We ran GGA-PBE on Zn2MgO3 (P-3m1) (at 12 GPa) and found that its cell volume per atom is 9.4 Å³ per atom.